Simulation summary

Within DFT-r2SCAN, Sr2PtSi3 [Fmmm] is found to have a field gradient Vzz (Pt) of 40.1 ×10²¹ V/m² and a field gradient's asymmetry (Pt) of 0.01. Mg2IrBi [P4/mmm] was studied in DFT-r2SCAN, where its field gradient Vzz (Ir) equals 20.3 ×10²¹ V/m² and its field gradient's asymmetry (Ir) equals 0.00. BiPt₄Ca [F4̄3m] was studied in DFT-r2SCAN, where its field gradient Vzz (Pt) equals -23.6 ×10²¹ V/m² and its field gradient's asymmetry (Pt) equals 0.00. Within DFT-r2SCAN, PtScSi₂ [Pnma] is found to have a field gradient Vzz (Pt) of 1.96 ×10²¹ V/m² and a field gradient's asymmetry (Pt) of 0.98. InIrBa₂N [P4/mmm] was studied in r2SCAN+rVV10, where its field gradient Vzz (Ir) equals -58.6 ×10²¹ V/m² and its field gradient's asymmetry (Ir) equals 0.00. Within DFT-r2SCAN, Pt₂Pd₆Cr [P1̄] is found to have a field gradient Vzz (Cr) of -0.59 ×10²¹ V/m², a field gradient's asymmetry (Cr) of 0.59, a quadrupole coupling size (Cr) of 2.15 MHz, a field gradient Vzz (Pt) of 3.14 ×10²¹ V/m² and a field gradient's asymmetry (Pt) of 0.93. CaRhIrAs2 [I-4m2] was studied in DFT-r2SCAN, where its field gradient Vzz (Rh) equals 1.04 ×10²¹ V/m². In₃AuLa₄ [P4/mmm] was studied in DFT-r2SCAN, where its field gradient Vzz (Au) equals 5.09 ×10²¹ V/m², its field gradient's asymmetry (Au) equals 0.00, its quadrupole coupling size (Au) equals 67.3 MHz and its highest NQR line (Au) equals 33.7 MHz. PtCa₂Ge₃ [Fmmm] was studied in DFT-r2SCAN, where its field gradient Vzz (Pt) equals 31.6 ×10²¹ V/m² and its field gradient's asymmetry (Pt) equals 0.02. PtCaSb [P6̄m2] was studied in DFT-r2SCAN, where its field gradient Vzz (Pt) equals 29.6 ×10²¹ V/m² and its field gradient's asymmetry (Pt) equals 0.00. Within r2SCAN+rVV10, Np(HPO3)2 [P-3m1] is found to have a field gradient Vzz (H) of 1.73 ×10²¹ V/m², a field gradient's asymmetry (H) of 0.00, a quadrupole coupling size (H) of 0.119 MHz, a highest NQR line (H) of 0.090 MHz, a field gradient Vzz (P) of -2.70 ×10²¹ V/m² and a field gradient's asymmetry (P) of 0.00. Sr4Pd2Pt [R-3m] was studied in DFT-r2SCAN, where its field gradient Vzz (Pt) equals 0.88 ×10²¹ V/m² and its field gradient's asymmetry (Pt) equals 0.00. Within DFT-r2SCAN, ordered Ta₁.₅Nb₀.₅Os [Cmmm] is found to have a field gradient Vzz (Os) of 16.5 ×10²¹ V/m² and a field gradient's asymmetry (Os) of 0.06. ordered KMg₀.₅Hg₀.₅I₃ [P1] was studied in r2SCAN+rVV10, where its field gradient Vzz (Hg) equals -29.4 ×10²¹ V/m² and its field gradient's asymmetry (Hg) equals 0.53. Within DFT-r2SCAN, Au₄Yb [I4/m] is found to have a field gradient Vzz (Au) of -7.50 ×10²¹ V/m², a field gradient's asymmetry (Au) of 0.47, a quadrupole coupling size (Au) of 99.1 MHz and a highest NQR line (Au) of 51.4 MHz. PtPd₂Mg₃La₃ [P6̄2m] was studied in DFT-r2SCAN, where its field gradient Vzz (Pt) equals 4.85 ×10²¹ V/m² and its field gradient's asymmetry (Pt) equals 0.00. AuCuSc₂C [P4/mmm] was studied in DFT-r2SCAN, where its field gradient Vzz (Au) equals -8.09 ×10²¹ V/m², its field gradient's asymmetry (Au) equals 0.00, its quadrupole coupling size (Au) equals 107 MHz and its highest NQR line (Au) equals 53.5 MHz. Within DFT-r2SCAN, IrRuLaGe₂ [I4̄m2] is found to have a field gradient Vzz (Ru) of -0.61 ×10²¹ V/m². Within DFT-r2SCAN, Au₂Pt₂Pd₃ [P1̄] is found to have a field gradient Vzz (Pt) of -3.36 ×10²¹ V/m², a field gradient's asymmetry (Pt) of 0.26, a field gradient Vzz (Au) of -1.81 ×10²¹ V/m², a field gradient's asymmetry (Au) of 0.25, a quadrupole coupling size (Au) of 24.0 MHz and a highest NQR line (Au) of 12.1 MHz. Sc2NiIrAl4 [Amm2] was studied in DFT-r2SCAN, where its field gradient Vzz (Ir) equals 4.25 ×10²¹ V/m² and its field gradient's asymmetry (Ir) equals 0.39. Within DFT-r2SCAN, Al₂AuMo [P4/mmm] is found to have a field gradient Vzz (Au) of 37.4 ×10²¹ V/m² and a field gradient's asymmetry (Au) of 0.00. Pt₄Zr₃Si₄ [Immm] was studied in DFT-r2SCAN, where its field gradient Vzz (Pt) equals -9.53 ×10²¹ V/m² and its field gradient's asymmetry (Pt) equals 0.17. Within DFT-r2SCAN, IrNiVNb [Pmmm] is found to have a field gradient Vzz (Ir) of -3.95 ×10²¹ V/m², a field gradient's asymmetry (Ir) of 0.35, a quadrupole coupling size (Ir) of 78.0 MHz and a highest NQR line (Ir) of 39.8 MHz. AgPt₂Ge₄ [C2/m] was studied in DFT-r2SCAN, where its field gradient Vzz (Pt) equals 5.14 ×10²¹ V/m² and its field gradient's asymmetry (Pt) equals 0.00.